DFT results

At the WC level, rhombohedral AgLiO<sub>6</sub>Ta<sub>2</sub> (R3, #146) (remark: doubtful: it includes the strain energy of another functional's geometry) shows an E<sub>form</sub> of -2.36 eV atom⁻¹. At the r2SCAN+rVV10 level, monoclinic CrHf<sub>2</sub>N<sub>4</sub>Ti (P2/m, #10) (+1.5% biaxial strain parallel to (100)) shows a magnetic moment per atom of 0.25 μB/atom. According to DFT (PBEsol), rhombohedral GaInO<sub>3</sub> (R-3, #148) (remark: doubtful: it includes the strain energy of another functional's geometry) has an E<sub>form</sub> of -1.76 eV atom⁻¹. According to DFT (PBE), Rb2WF4Cl2 (P4/mmm) has a theoretical density of 4.074 g/cm^3, an average nearest-neighbor distance of 2.486 Å, a unit-cell edge length a of 4.231 Å, a unit-cell edge length c of 11.43 Å and a mean bond length between the Rb site and its 8 nearest neighbours of 3.223 Å. According to DFT (PBEsol), rhombohedral ordered Mg<sub>0.5</sub>Zn<sub>0.5</sub>GeO<sub>3</sub> (R3, #146) has a bulk modulus of 177 GPa. According to DFT (PBEsol), tetragonal CoFe<sub>2</sub>V (P4/mmm, #123) (remark: doubtful) has a unit-cell edge length a of 2.863 Å, a unit-cell edge length c of 5.438 Å, a theoretical density of 8.252 g/cm^3, an average nearest-neighbor distance of 2.437 Å, a shortest Co–neighbor distance in the first coordination shell of 2.441 Å and a longest Co–X distance (X = first-shell neighbor) of 2.863 Å. According to PET-OMat-S+D3(BJ) (machine-learned potential), rhombohedral CdPbSSe (R3m, #160) has a mean atomic volume of 31.5 Å3/atom. At the DFT (PBEsol) level, tetragonal Ba122 (I4/mmm, #139) (under uniaxial strain of +1.6% in the [001] direction) shows a density of states within about 0.2 eV of the Fermi energy of 0.668 states/eV per atom, an E(ε) − E(0) of 0.920 meV/atom and a longitudinal stress in uniaxial tension (+) or compression (−) of 0.861 GPa. According to DFT (PBEsol), ilmenite-type zinc metasilicate (remark: doubtful: it includes the strain energy of another functional's geometry) has an E<sub>form</sub> of -2.21 eV atom⁻¹. Measurements on ZnSiO3 (phase not stated) find a formation enthalpy of -1262 kJ/mol. According to DFT (PBE), rock salt cadmium telluride has an E<sub>form</sub> of -0.28 eV atom⁻¹. In the lab, CdTe (F-43m) shows a formation enthalpy of -100.7 kJ/mol (298.15 K, calorimetry). At the DFT (PBE) level, cubic lithium sulfide ((110) in-plane biaxial strain of +3.6%, no out-of-plane cell relaxation) shows an E(ε) − E(0) of 11.15 meV/atom and an average in-plane stress (σ<sub>xx</sub> + σ<sub>yy</sub>)/2 (tensile > 0) of 3.171 GPa. According to PET-OMAD-S (machine-learned potential), tetragonal ordered Zn<sub>0.5</sub>Mg<sub>0.5</sub> (P4/mmm, #123) (remark: doubtful; without LO-TO splitting) has a highest optical phonon frequency at Γ of 216 cm-1.